Simulation summary

Calculations on PtAuAg2 (Pmm2, #25) with DFT-PBEsol yield a lowest optical phonon at the zone centre (negative if imaginary) of 74.48 cm⁻¹.

With DFT-r2SCAN, we obtain for a (1 0 0)-oriented surface of LaAu3Al3 (Pmmn, #59) (8.8 Å slab) a computed band gap of 0.00 eV.

With DFT-PBEsol, we obtain for the (10-10) surface of MnGe (P6/mmm) (15.9 Å film) a surface energy of 1.58 J/m².

Calculations on a Bi_{Ta} center in Zr3TaS8 (R-3m, #166) (site fraction 1/4) with r²SCAN+D3(BJ) yield a density of states within about 0.4 eV of the Fermi level of 0.253 states/eV per atom.

With DFT-PBEsol, we obtain for C substituting for B in YMn2B2 (I4/mmm) (1 in 10) a substitution energy of 0.12 eV.

With DFT-r2SCAN, we obtain for a V_{Ni}[0] center in Ru2CoNi2Al5 (P4/mmm, #123) (periodic cell with 40 atoms) (remark: doubtful: the result may have an error that comes from the set-up or the analysis) a mean outward shift of the defect site's first shell of neighbours of -0.009 Å.

Calculations on a Ni_{Ge} center in alpha-quartz germanium dioxide (P3_121, #152) (dopant: Ni, 11.1%) with DFT-HSE06 yield a computed widest gap near the Fermi level of 1.565 eV, a computed gap between filled and empty levels of 1.565 eV, a net spin moment of the cell of 4 μB and a largest spin moment on one atom of 2.197 μB. Experiment gives undoped GeO2 (hexagonal, quartz type, P3121) a band gap of 6.6 eV.

Calculations on MgNbRuAl (F-43m, #216) with WC (remark: doubtful: it includes the strain energy of another functional's geometry) yield a formation energy of -0.30 eV per atom.

With DFT-r2SCAN, we obtain for a (1 1 0)-oriented surface of MgSc2Zn (P4mm, #99) (11.1 Å slab) a mean distance to the nearest neighbour of 2.878 Å, a distance between the film's outermost nuclei of 8.896 Å and a shortest distance between two atoms of 2.771 Å.

With r²SCAN+SOC, we obtain for the (110) surface of TaMoN (P4/nmm) (6.5 Å film) a density of states within about 0.2 eV of the Fermi level of 0.489 states/eV per atom.

Calculations on a Sn_{Pd}[0] center (site 1 of 3) in Sr2Pd4Sn3As (P-4m2, #115) (periodic cell with 30 atoms) with HSE03 yield a density of states within about 0.4 eV of the Fermi level of 0.415 states/eV per atom.

With DFT-PBEsol, we obtain for Ag substituting for Cu in Ti3Cu2Al (P4/mmm) (1 in 8) a substitution energy of 0.41 eV.

With DFT (LDA), we obtain for In3AlAs3Sb (Pm) a computed gap between filled and empty levels of 0.000 eV.

With DFT-PBEsol, we obtain for Co3Cu4 (I4mm, #107) a formation energy of 0.11 eV per atom.

With DFT-r2SCAN, we obtain for Ni6Au2Sn7Pb5 (Pm, #6) a volume of 21.0 Å³ per atom.

Calculations on a neutral Nb-on-Co antisite (next to 6 Co, 2 Nb, 2 Ni and 2 Ta) in TaNbCo5Ni (P4/mmm) (32-atom cell) with DFT-r2SCAN (remark: doubtful: the cells may be in different spin or electronic states, so their differences needn't come from the stated change) yield a density of states within about 0.4 eV of the Fermi level of 0.625 states/eV per atom and a net spin moment of the cell of 9.835 μB.